Calculated properties

When the complex formed by a N atom occupying an O lattice site and a Sc atom occupying a Hf lattice site in m-HfO$_2$ (charge -1, spin 1/2, on the O site with 4 Hf at a mean 2.20 Å, about C1 symmetry, nucleus: Sc with 6 O at 2.02 to 2.24 Å and 1 N at 2.53 Å, part of the defect, 2.53 Å from the atom with the most spin) is calculated with PBEsol on HSE06 geometries (remark: transition-metal guests' couplings missed their lab check; this charge is never the stable one), the isotropic ⁴⁵Sc hyperfine coupling a is -1.41 MHz and the axial ⁴⁵Sc hyperfine coupling b (A∥ = a + 2b) is 5.71 MHz.
When the complex formed by an Al atom occupying a Si lattice site and a Sc atom occupying a Si lattice site in 4H-SiC (4H polytype, charge -1, spin 1/2, on the hexagonal site of Si and the quasi-cubic site of Si, about Cs symmetry, nucleus: Sc with 4 C at 2.09 to 2.17 Å, part of the defect, 2.14 Å from the atom with the most spin) is calculated with r2SCAN on HSE06 geometries (remark: transition-metal guests' couplings missed their lab check), the isotropic ⁴⁵Sc hyperfine coupling a is 88.3 MHz and the axial ⁴⁵Sc hyperfine coupling b (A∥ = a + 2b) is 32.3 MHz.
When the complex formed by a Sc atom occupying a Hf lattice site and H in an interstitial position in ordered Hf$_{0.5}$Zr$_{0.5}$O$_2$ (space group Pc, #7) (polar orthorhombic phase, Hf and Zr in alternate (001) planes, charge +1, spin 1/2, about C1 symmetry, nucleus: Sc with 7 O at 2.05 to 2.32 Å and 1 H at 2.28 Å, part of the defect, 2.15 Å from the atom with the most spin) is calculated with HSE06 (remark: transition-metal guests' couplings missed their lab check), the isotropic ⁴⁵Sc hyperfine coupling a is -15.3 MHz and the axial ⁴⁵Sc hyperfine coupling b (A∥ = a + 2b) is -0.31 MHz.
We ran HSE06 on Li on Al's site next to Sc on Al's site in wurtzite AlN (space group P63mc) (charge -1, spin 1/2, about Cs symmetry, nucleus: Sc with 5 N at 2.03 to 2.78 Å, part of the defect, 2.05 Å from the atom with the most spin) (remark: transition-metal guests' couplings missed their lab check) and found that its isotropic ⁴⁵Sc hyperfine coupling a is -19.1 MHz and its axial ⁴⁵Sc hyperfine coupling b (A∥ = a + 2b) is 4.56 MHz.
We ran PBEsol on HSE06 geometries on Sc on Zr's site next to Ta on Zr's site in monoclinic ZrO2 (space group P21/c) (charge -1, spin 1/2, about C1 symmetry, nucleus: Sc with 7 O at 2.07 to 2.36 Å, part of the defect, 3.27 Å from the atom with the most spin) (remark: transition-metal guests' couplings missed their lab check) and found that its isotropic ⁴⁵Sc hyperfine coupling a is 1.59 MHz and its axial ⁴⁵Sc hyperfine coupling b (A∥ = a + 2b) is 0.45 MHz.